Q: What does r2SCAN shifted to the HSE06 gap give for Rb3Lu(BO3)2 (space group P-3m1)?
A: The ordinary refractive index at 589 nm is 1.69 and the index of refraction along c at a wavelength of 589 nm is 1.65.

Task: estimate the r2SCAN result for TiPtGa2 (space group P4/mmm).
Answer: incompressibility 158 GPa